Calculated properties

Within r²SCAN + SOC, Zn2Si2As3P (C2) is found to have a undoped Seebeck coefficient with scattering by density of states (900 K) of 89 μV/K.